DFT results

rev-vdW-DF2 gives the reaction Mo(C6H6)2* → Mo(cyclo[CCHCHCHCHCH])(C6H6)* + H* on Mo/N-terminated β-Mo2N(001) (remark: this method puts whole depositions too far uphill) a reaction energy (each species adsorbed separately) of -2.91 eV.
rev-vdW-DF2 gives bond cleavage in adsorbed SiIN(C(CH3)(NCH(CH3)2))(CH(CH3)2) yielding the adsorbates iPr-amd and SiI on silicon-terminated CoSi2(111) (iPr-amd: N,N'-diisopropylacetamidinate) (remark: not checked against measurements) a reaction energy (each species adsorbed separately) of 0.06 eV.
rev-vdW-DF2 gives the Ru(0001) surface reaction C4(star, ad) → CCC(ad) + C(ad) (star-C4: three bare carbon atoms around a fourth) (remark: not checked against measurements) a reaction energy (each species adsorbed separately) of -0.64 eV.
HSE06-D3(BJ)//r2SCAN+rVV10 gives the reaction Si2H5* → SiH* + SiH4(g) (elimination from an adsorbed fragment; the group's SiH3 leaves with one of its own H atoms) at the two atoms of one dimer (Si-Si2H5 and Si-H) on otherwise H-covered Si(001)-2×1 (2.36 nm² cell) (remark: not checked against measurements) a reaction energy (to the separated products) of 2.08 eV, a reaction energy (to the adsorbed products, before desorption) of 1.74 eV and a desorption energy of the gaseous product of 0.34 eV.
RPBE//rev-vdW-DF2 predicts that the surface reaction Si2H6(ads) → 2 SiH3(ads) on Mo(110) with (CH3)3CN preadsorbed at a coverage of 2.9 nm⁻² (slab cell with a surface area of 1.75 nm²) (remark: not checked against measurements; it may split as it lands; an adsorbed state may be short-lived) has a reaction energy (each species adsorbed separately) of -2.47 eV.
r2SCAN+rVV10 predicts that the reaction OctPO3H2 → C8H18O3P* + H* (by O-H scission, opening one of the surface's Si-O bonds; OctPO3H2 = octylphosphonic acid) on amorphous SiO2 film surface with an areal OH density of 4.1/nm² (in-plane cell area 2.90 nm²) (remark: not checked against measurements; one patch of a glass that a learned potential made; the slab has a lower form) has a reaction energy (from the separated reactants to the adsorbed products) of -1.97 eV.
optB88-vdW//rev-vdW-DF2 predicts that PH3* dissociation to PH2* + H* on the NiSi(111) surface exposing both Ni and Si (remark: not checked against measurements) has a reaction energy (each species adsorbed separately) of -0.85 eV.
r2SCAN on r2SCAN+rVV10 geometries predicts that the reaction Si-O + H2O → Si-OH + H-O of one molecule with one Si-O bond in non-crystalline MgSiO3 (lowest identified by screening such bonds) (remark: the same calculation in r2SCAN+rVV10 missed its lab check on reaction energies; a learned potential made the glass; the search is unsure in glasses with a metal) has a reaction energy (from the free gas and the empty glass, negative if favourable) of -0.75 eV.